Calculated properties

Calculations on MgCd2ZnO4 (P3m1) (-1.5% biaxial strain in the (11-20) plane, other dimensions held) with GGA-PBE yield a harmonic mean of the directional hole effective masses of 0.345 m_e, an E_strain of 5.308 meV/atom and an average of the two in-plane principal stresses (tension taken as positive) of -3.741 GPa.
Calculations on YIn₂BN₄ (Cm) (6 GPa) with AM05 (remark: doubtful) yield a harmonic mean of the directional hole effective masses of 0.837 m_e.
Calculations on SiO2 (C2/c) (-0.8% biaxial strain in the (010) plane) with GGA-PBE (remark: doubtful) yield a harmonic mean of the directional hole effective masses of 2.738 m_e.
Calculations on NbVO₅ (Cm) (-3.6% (001) biaxial strain) with GGA-PBE (remark: doubtful) yield a harmonic mean of the directional hole effective masses of 1.873 m_e.
Calculations on Ga₃Al₃P₂As₄ (P3m1) (under +3.38% shear between [11̄00] and [0001]) with GGA-PBEsol yield a harmonic mean of the directional hole effective masses of 0.204 m_e, an E_strain of 2.676 meV/atom and a shear stress τ of 1.156 GPa.
Calculations on an ultrathin sheet of ordered MoS₁.₅Se₀.₅ (+2% equibiaxial in-plane strain) with GGA-PBE yield a harmonic mean of the directional hole effective masses of 2.180 m_e, an E_strain of 10.50 meV/atom and an average in-plane stress σ2D (+ tensile, − compressive) of 2.875 N/m.
Calculations on Mg₂SnSiO₆ (R3) with r²SCAN (remark: doubtful) yield a harmonic mean of the directional hole effective masses of 2.094 m_e.
With LDA, we obtain for Ga7P6As (Imm2) (+2% uniaxial strain along [100]) a harmonic mean of the directional hole effective masses of 0.163 m_e.
Calculations on BaSrZr₂O₆ (I4̄2m) with GGA-PBEsol (remark: doubtful) yield a harmonic mean of the directional hole effective masses of 2.356 m_e.
With GGA-PBE, we obtain for silver copper sulfide (Pnma) (ε_[010] = +0.5%, uniaxial) a harmonic mean of the directional hole effective masses of 0.517 m_e, an E_strain of 0.104 meV/atom and a uniaxial stress (+ tensile, − compressive) of 0.416 GPa.
Calculations on Sc₃BN₄ (Pm) (9 GPa) with optB86b-vdW yield a harmonic mean of the directional hole effective masses of 1.063 m_e.
With GGA-PBE, we obtain for AlB₅P₆ (Cm) a harmonic mean of the directional hole effective masses of 0.307 m_e.